Computed values

When the first transition state in the aqueous cleavage of the Ti-O bond of TiF3-OSi(OH)3 (a cluster model of a silicate of Ti) by HCl (3 further explicit waters, etchant at 1 mol/L, its parts already together, a path on which the metal first binds the new group; at this point: Ti-Cl forms) is calculated with ωB97M-V/SMD//B3LYP-D4, the WBI of the Ti–O bond to the leaving group is 0.93, the IAO-derived charge of the titanium center is 1.64 e, the charge of the departing O atom in the intrinsic atomic orbital basis is -0.88 e and the bond order (Wiberg) of the nascent Ti–Cl bond is 0.07.